DFT results

formula	case	theory	remark	excess energy over bulk rutile (space group P42/mnm) and isolated H$_2$O at 0 K [meV per cation]	relative energy of the corresponding bulk phase (bulk rutile, P42/mnm, taken as zero) [meV per cation]
brookite TiO$_2$(010) (Pbca, free-standing slab, 6 cation layers)	indexed on a 9.2 × 5.4 × 5.1 Å cell, with 2 H2O taken up on each face per 47 Å² cell	LDA on r²SCAN+rVV10 geometries	not checked against measurements; these methods wrongly put other TiO2 phases below rutile	-8.4	-31.7